First-principles data

transition-state theory on rev-vdW-DF2//r²SCAN+rVV10 (no better than guessing on published processes) predicts that the initial uptake of HfCl4 after the inhibitor (dimethylamino)trimethylsilane (100 Pa; a layer with a one-molecule gap in each cell wherever it stays) on clean W(110) vs. a-Si<sub>3</sub>N<sub>4</sub> bearing 4.3 NH<sub>2</sub>/nm² and 4.3 NH/nm² (precursor gas at 10 Pa) (remark: this method missed its lab check on sticking probabilities; first steps on ideal surfaces, not a film's selectivity; one patch of a glass that a learned potential made; the slab has a lower form; this approach missed its lab check on selectivity; uptake on Si3N4 may be too high; uptake on W(110) may be too high) has a decadic logarithm of the uptake rate ratio r(W(110))/r(Si<sub>3</sub>N<sub>4</sub>) at 150 °C of 0.0, a decadic logarithm of the uptake rate ratio r(W(110))/r(Si<sub>3</sub>N<sub>4</sub>) at 250 °C of 0.0 and a decadic logarithm of the uptake rate ratio r(W(110))/r(Si<sub>3</sub>N<sub>4</sub>) at 350 °C of 0.0.